Computed values

PET-OMat-S (machine-learned potential) gives ordered Hf0.5Zr0.5Rh3 (space group P4/mmm) a shear modulus (Hill average) of 109.1 GPa, a Young's modulus (Hill average) of 280.5 GPa, an elastic constant C11 of 384.2 GPa, an elastic constant C12 of 100.1 GPa, an elastic constant C13 of 168.6 GPa and an elastic constant C33 of 314.2 GPa.
SevenNet-l3i5 (machine-learned potential) predicts that ZrZnGa2 (space group P4/mmm) has a shear modulus (Hill average) of 24.32 GPa, a Young's modulus (Hill average) of 67.50 GPa, an elastic constant C11 of 122.1 GPa, an elastic constant C12 of 85.56 GPa, an elastic constant C13 of 84.83 GPa and an elastic constant C33 of 149.6 GPa.
PET-MAD-S 1.6 (machine-learned potential) gives Rb2AcYTeS3 (space group Pm) a shear modulus (Hill average) of 23.46 GPa, a Young's modulus (Hill average) of 57.73 GPa, a highest zone-centre vibration of the computed cell of 254.9 cm⁻¹, an energy of mixing from Rb2AcYTe4 and Rb2AcYS4 in the P2/m structure of 14.23 meV/atom, a Poisson's ratio (Hill average) of 0.230 and a longitudinal speed of sound in a polycrystal of 3.839 km/s.
PET-OMat-S (machine-learned potential) gives Ga3AlAsBi3 (space group Pmm2) a shear modulus (Hill average) of 22.97 GPa, a Young's modulus (Hill average) of 57.74 GPa, a Poisson's ratio (Hill average) of 0.257, a longitudinal speed of sound in a polycrystal of 3.336 km/s, a transverse speed of sound in a polycrystal of 1.909 km/s and an elastic Debye temperature of 201.2 K.
PET-OMAD-S (machine-learned potential) predicts that ordered YSc0.5Ga0.5N2 (space group R3m) has a shear modulus (Hill average) of 73.22 GPa, a Young's modulus (Hill average) of 193.3 GPa, an elastic constant C11 of 311.9 GPa, an elastic constant C12 of 136.0 GPa, an elastic constant C13 of 92.72 GPa and an elastic constant C33 of 344.5 GPa.
PET-OMAD-S (machine-learned potential) gives Ag2LiAsTe4 (space group I-4) a shear modulus (Hill average) of 8.34 GPa, a Young's modulus (Hill average) of 23.17 GPa, an elastic constant C11 of 43.09 GPa, an elastic constant C12 of 33.72 GPa, an elastic constant C13 of 29.72 GPa and an elastic constant C33 of 40.05 GPa.
SevenNet-0+D3(BJ) (machine-learned potential) gives ordered AlP0.25As0.5Sb0.25 (space group I-4) a shear modulus (Hill average) of 29.30 GPa, a Young's modulus (Hill average) of 77.89 GPa, an elastic constant C11 of 101.6 GPa, an elastic constant C12 of 61.65 GPa, an elastic constant C13 of 62.87 GPa and an elastic constant C33 of 106.0 GPa.
PET-MAD-S 1.6 (machine-learned potential) predicts that In2Ga3Al2As7 (space group R3m) has a shear modulus (Hill average) of 34.41 GPa, a Young's modulus (Hill average) of 87.11 GPa, an elastic constant C11 of 113.0 GPa, an elastic constant C12 of 38.76 GPa, an elastic constant C13 of 31.77 GPa and an elastic constant C33 of 127.7 GPa.